Simulation summary

Crystal; System; Method; Remark; Result
Mo at an W site in a-W39Si23N38; mean value over the sites sampled; RPBE on r2SCAN geometries; "not checked against measurements; a learned potential made the glass; sites were chosen for an easy hop of the host's atom"; "vacancy binding energy, Eb, with a neighbouring W vacancy (positive if attractive) -0.04 eV; vacancy-mediated migration barrier into an adjacent W vacancy 1.14 eV; activation energy offset from tungsten self-diffusion by vacancy hopping (migration energy difference minus vacancy binding energy) -0.11 eV"
Ti at an W site in a-WSi2; mean value over the sites sampled; RPBE on r2SCAN geometries; "not checked against measurements; a learned potential made the glass; sites were chosen for an easy hop of the host's atom"; "vacancy binding energy, Eb, with a neighbouring W vacancy (positive if attractive) -0.19 eV; vacancy-mediated migration barrier into an adjacent W vacancy 1.25 eV; activation energy offset from tungsten self-diffusion by vacancy hopping (migration energy difference minus vacancy binding energy) -0.80 eV"
K on W's site in amorphous WN; mean over sites; RPBE on r2SCAN geometries; "not checked against measurements; a learned potential made the glass; only 2 sites gave a value; sites were chosen for an easy hop of the host's atom"; vacancy binding energy, Eb, with a neighbouring W vacancy (positive if attractive) 0.17 eV
Ta at an W site in a-WN; mean value over the sites sampled; DFT-r2SCAN; "not checked against measurements; a learned potential made the glass; some hops differ from the host atom's; sites were chosen for an easy hop of the host's atom"; "vacancy binding energy, Eb, with a neighbouring W vacancy (positive if attractive) 0.00 eV; activation energy offset from tungsten self-diffusion by vacancy hopping (migration energy difference minus vacancy binding energy) -0.16 eV"